Calculated properties

Q: What does HSE06 ΔSCF on r2SCAN geometries give for an In atom (neighbours O at 2.09, 2.17, 2.19, 2.20 and 2.20 Å; nearest metal Zn at 2.89 Å; 2.5 Å from the defect) at an O vacancy (charge +2; the missing O was bonded to 2 In and 1 Ga; nearest metals Ga at 2.4 Å, In at 2.5 Å, In at 2.5 Å, Ga at 3.0 Å and Zn at 3.1 Å) in non-crystalline InGaZnO4 (remark: not checked against measurements; a learned potential made the glass; without the cell's charged background, about 0.2 eV higher per unit of positive charge)?
A: The In 3d chemical shift in binding energy, referenced to the average of all In sites in the defect-free film is 0.47 eV.